DFT results

RuWNb2O8(010) (space group Cmmm) (slab thickness = 10.3 Å) was studied in HSE06, where its density of electronic states g(E) within roughly 0.2 eV on either side of the Fermi level equals 0.321 states/eV per atom.